Computed values

Calculations on La2Pd4GaSn (P-3m1) with r²SCAN yield an unscreened free-carrier plasma energy ħω_p of 4.61 eV, a lowest unscreened intraband plasma energy over electric-field directions of 2.68 eV, a lowest plasmon frequency of 11.77 eV, a localised surface plasmon Q factor (−ε1/ε2) for 633 nm light of 0.38, a solar absorptance αs (opaque) of 41 % and a visible light transmission (VLT) through a 10 nm film of 49 %.